DFT results

We ran GGA-PBEsol on the trigonal BeGeAs<sub>2</sub> (11-20) surface [P3m1] (d<sub>slab</sub> = 3.8 Å) and found that its surface energy is 0.64 J/m2.

We ran r2SCAN+rVV10 on a substitutional Se impurity at the F site (SeF) in orthorhombic PbFCl [Pmmn] (1-in-8 doping, with -2% equibiaxial strain parallel to (100)) and found that its net spin moment of the cell is 1 μB and its largest spin moment on one atom is 0.419 μB.

We ran GGA-PBE on the orthorhombic NbTaLi<sub>2</sub>O<sub>6</sub> (010) surface [Amm2] (d<sub>slab</sub> = 13.3 Å) and found that its mean distance to the nearest neighbour is 1.898 Å, its distance between the film's outermost nuclei is 12.69 Å and its shortest distance between two atoms is 1.782 Å.

When a neutral Se-on-Te antisite in WMoSe3Te [P3m1] (24-atom cell, from the pure elements) is calculated with PET-OMat-S+D3(BJ) (machine-learned potential), the defect formation energy is -0.75 eV.